First-principles data

Boltzmann equation in r2SCAN run on tetragonal Mg₂SeS (P4̄m2), temperature: 450 finished: mean lattice thermal conductivity at 450 K by the Boltzmann equation in r2SCAN = 12.98 W/(m K), lattice thermal conductivity in its worst direction at 450 K by the Boltzmann equation in r2SCAN = 11.08 W/(m K), ratio of the best direction's lattice thermal conductivity to the worst's at 450 K by the Boltzmann equation in r2SCAN = 1.26, mean width of the phonons, as a share of their frequency, at 450 K by the Boltzmann equation in r2SCAN = 1.25 %, share of the lattice thermal conductivity that is tunnelling between modes at 450 K by the Boltzmann equation in r2SCAN = 0.78 %
Boltzmann equation in r2SCAN run on BeAlAsTe (R3m), temperature: 450 finished: mean lattice thermal conductivity at 450 K by the Boltzmann equation in r2SCAN = 34.31 W/(m K), lattice thermal conductivity in its worst direction at 450 K by the Boltzmann equation in r2SCAN = 28.66 W/(m K), ratio of the best direction's lattice thermal conductivity to the worst's at 450 K by the Boltzmann equation in r2SCAN = 1.30, mean width of the phonons, as a share of their frequency, at 450 K by the Boltzmann equation in r2SCAN = 0.59 %, share of the lattice thermal conductivity that is tunnelling between modes at 450 K by the Boltzmann equation in r2SCAN = 0.21 %